TbMg7 [Im-3m] by PBE (remark: 4f moments left out) → magnetic moment 0.0 μB/atom
orthorhombic Sr3TiO5 [Immm, no. 71], no spin by r2SCAN+U+rVV10 → density 4.98 g/cm³
trigonal AlRh4S8 [P-3m1, no. 164] by the learned potential PET-MAD, at its own relaxed structure and not DFT's → volume, as a learned potential alone relaxes it 17.16 Å³ per atom, formation energy, as a learned potential alone relaxes it -0.617 eV per atom, energy above rivals, as a learned potential alone relaxes it 118 meV per atom
monoclinic ordered Rb0.5Na0.5Sn [P21/c, no. 14] by r2SCAN → magnetic moment 0.0 μB/atom
Mn2SnSe4 [Cmmm] by r2SCAN → magnetic moment 0.0 μB/atom
RhMoCl6 [P2/c] by r2SCAN+rVV10 → volume 23 Å³/atom
monoclinic Cr2Nb4O13 [C2/m, no. 12] by r2SCAN+U → magnetic moment 0.0 μB/atom
tetragonal VCr4GaSi2 [I4/mcm, no. 140] by r2SCAN → volume 13 Å³/atom
KH [Fm-3m], start: r²SCAN by GW (G0W0@r2SCAN) → calculated band gap 6.3 eV
chalcopyrite BeSiN2 [I-42d] by r2SCAN → formation energy -1.4 eV/atom
rhombohedral Pb2MnTeO6 [R3, no. 146] by r2SCAN+U → largest atomic moment 4.19 μB, magnetisation 0.00 T, lead of parallel spins over the best other order -26 meV per magnetic atom
hexagonal Cs2Fe2O3Se [P-6m2, no. 187] by r2SCAN → calculated least direct gap 2.33 eV
Ba2SrMoO6 [Fm-3m] by PBE → calculated band gap 2.1 eV
tetragonal Mg3Pd2Bi [P4/mmm, no. 123] by r2SCAN → volume 19 Å³/atom
tetragonal CsFeO2 [I-42d, no. 122] by r2SCAN+U fit to orders, Monte Carlo → Néel temperature by the fit to orders 847 K
triclinic Ag6Al2Si2O9 [P1, no. 1] by TASK → calculated excess of the least direct gap over the band gap in TASK 0.12 eV
tetragonal Cs2MoCl6 [I4/mmm, no. 139] by r2SCAN+rVV10 → calculated least direct gap 0.29 eV
TaV3Fe2B4 [Amm2] by r2SCAN → density 8.21 g/cm³, energy above competing phases 65 meV/atom, cohesive energy 6.27 eV/atom, states at Fermi level 0.39 per eV per atom
tetragonal ordered Mg0.5Cd0.5BeTe2 [I-4, no. 82] by r2SCAN → electronic permittivity by r2SCAN 6.65
monoclinic Cr2VMoO8 [C2, no. 5] by r2SCAN+U → calculated least direct gap 0.62 eV
orthorhombic GdO(OH) [Pnma, no. 62] by r2SCAN → magnetic moment 0.0 μB/atom
K2LiNi3O8 [Pm] by r2SCAN+U → calculated band gap 0.2 eV
tetragonal ordered Li3Sb0.5As0.5 [I41/amd, no. 141] by r2SCAN → formation energy -0.8 eV/atom
1111-type SrFeAsF by r2SCAN → volume 18 Å³/atom
monoclinic ZnNi3Fe2O8 [Cm, no. 8] by r2SCAN → volume 10 Å³/atom
trigonal KBF4 [P-3m1, no. 164] by HSE06 → calculated band gap 10.3 eV
tetragonal Ca2RhN2 [I4/mmm, no. 139] by r2SCAN → volume 16 Å³/atom
cubic Cs2CeCuF6 [Fm-3m, no. 225] by r2SCAN+U → density 5.12 g/cm³, energy above competing phases 153 meV/atom
PbGd4Se3 [I4/mmm] by r2SCAN → largest atomic moment 7.06 μB, magnetisation 0.00 T, size of the spin polarisation at Fermi level 0.0 %, lead of parallel spins over the best other order -22 meV per magnetic atom
tetragonal BaCo4S4 [I4/m, no. 87] by r2SCAN → largest atomic moment 1.52 μB, magnetisation 0.00 T, size of the spin polarisation at Fermi level 0.0 %, lead of parallel spins over the best other order -82 meV per magnetic atom
HgB2O4 [P21/c] by r2SCAN+rVV10 → formation energy -2.0 eV/atom
rhombohedral Cs3Sb7 [R3m, no. 160] by HSEsol → calculated least direct gap 1.27 eV, density 4.17 g/cm³, energy above competing phases 87 meV/atom